Computed values

r2SCAN gives helium interstitial migration in niobium trialuminide [I4/mmm] (remark: not checked against measurements; one hop wasn't confirmed by a DFT saddle, so a barrier may be higher) an activation energy for migration in the (001) plane neglecting zero-point energy of 0.88 eV and an energy barrier to diffusion parallel to the (001) plane including zero-point vibrational energy of 0.83 eV.
r2SCAN+rVV10 on rescaled r2SCAN geometries gives chlorine interstitial migration in tungsten disilicide [I4/mmm] (remark: not checked against measurements) an activation energy for migration in the (001) plane neglecting zero-point energy of 1.57 eV and a diffusion barrier in the (001) plane with r2SCAN zero-point correction of 1.55 eV.